First-principles data

| compound | space group | case | functional | remark | result |
|---|---|---|---|---|---|
| rubidium thallium indium oxide Rb$_2$TlInO$_4$ | P2/m | +2% (010) biaxial strain | r2SCAN+D3(BJ)-ATM | without LO-TO splitting | highest Γ-point phonon frequency 460 cm^-1 |
| CdYZn4 | P6/mmm | - | MACE-MPA-0 (machine-learned potential) | - | shear modulus (VRH average) 29.28 GPa; VRH Young's modulus 76.40 GPa; second-order elastic constant C$_{11}$ 129.7 GPa; second-order elastic constant C$_{12}$ 41.69 GPa; second-order elastic constant C$_{13}$ 38.79 GPa; second-order elastic constant C$_{33}$ 95.15 GPa |
| indium gallium aluminum phosphide In$_2$GaAlP$_4$ | Pmm2 | - | HSE06 | - | calculated minimum direct energy gap 2.104 eV |
| GeIKO$_6$ | P312 | - | MACE-MPA-0 (machine-learned potential) | - | bulk modulus B$_0$ 49 GPa |